Computed values

Within ωB97M-V//ωB97X-D3(BJ), the unimolecular gas-phase decomposition of Si(SiH3)Cl3 to SiCl3 + SiH3 (remark: not checked against measurements) is found to have a bond dissociation energy at 0 K of 3.36 eV. Within r2SCAN-D4//ωB97X-D3(BJ), the gas-phase dissociation tmeda → CH3NCH2CH2N(CH3)2 + CH3 (parent molecule: tetramethylethylenediamine) (remark: not checked against measurements) is found to have a bond dissociation energy at 0 K of 2.85 eV. Within r2SCAN-D4//ωB97X-D3(BJ), the gas-phase dissociation GeCp(OH) → GeCp + OH (remark: not checked against measurements) is found to have a bond dissociation energy at 0 K of 4.25 eV. the gas-phase dissociation VOBr2 → VOBr + Br was studied in B2GP-PLYP-D3(BJ)//ωB97X-D3(BJ) (remark: not checked against measurements), where its bond dissociation energy at 0 K equals 3.66 eV. Within CCSD(T)//ωB97X-D3(BJ), the gas-phase dissociation SiH2(NMe3) → SiH(NMe3) + H (remark: not checked against measurements) is found to have a bond dissociation energy at 0 K of 3.33 eV. Within PBE0-D3(BJ)//ωB97X-D3(BJ), loss of the allyl radical from gaseous In(C3H5) (remark: not checked against measurements; a structure keeps a stray imaginary mode) is found to have a bond dissociation energy at 0 K of 1.85 eV. the gas-phase dissociation TiCl3(NEtMe) → TiCl3 + NEtMe was studied in ωB97M-V//ωB97X-D3(BJ) (remark: not checked against measurements), where its bond dissociation energy at 0 K equals 2.90 eV. Within r2SCAN-D4//ωB97X-D3(BJ), the gas-phase dissociation GeCl2(OiPr) → GeCl2 + OiPr (remark: not checked against measurements) is found to have a bond dissociation energy at 0 K of 1.81 eV. the gas-phase dissociation SnMeI3 → SnMeI2 + I was studied in CCSD(T)//ωB97X-D3(BJ) (remark: not checked against measurements), where its bond dissociation energy at 0 K equals 2.52 eV. the gas-phase dissociation InMe2(OH) → InMe(OH) + CH3 was studied in CCSD(T)//ωB97X-D3(BJ) (remark: not checked against measurements), where its bond dissociation energy at 0 K equals 2.65 eV. the gas-phase dissociation SiH3(hmds) → SiH3 + hmds (hmds: bis(trimethylsilyl)amido) was studied in PBE0-D3(BJ)//ωB97X-D3(BJ) (remark: not checked against measurements), where its bond dissociation energy at 0 K equals 4.39 eV. Within ωB97M-V//ωB97X-D3(BJ), the unimolecular decomposition of SiBr2I(g) to SiBr2(g) and I(g) (remark: not checked against measurements) is found to have a bond dissociation energy at 0 K of 1.24 eV.